According to r²SCAN, trigonal Sn₆GaAlZr₁₀ [P3̄1m] has a density of states within about 0.4 eV of the Fermi energy of 0.571 states/eV per atom. At the GGA-PBEsol level, Sn substituting for Al (next to 6 Al and 6 Mn) in VMnAlC [P-6m2] (25% Sn) shows a density of states within about 0.4 eV of the Fermi energy of 0.784 states/eV per atom, a degree of spin polarisation around EF of 4.42 %, a total magnetic moment per cell of 5.591 Bohr magnetons and a maximum local spin moment of 1.364 Bohr magnetons.